DFT results

| crystal | case | theory | remark | standard deviation of the site-dependent formation energy for the charge state q = +1 [eV] | standard deviation of the site-dependent formation energy for the charge state q = -1 [eV] |
|---|---|---|---|---|---|
| N occupying the oxygen site in underdense a-InGaZnO4 (ρ = 5.24 g cm⁻³) | E_F = CBM, chemical-potential references ½N2, ½O2 | HISS | a learned potential made the glass; not checked against measurements, and a related check on crystals missed | 0.46 | 0.38 |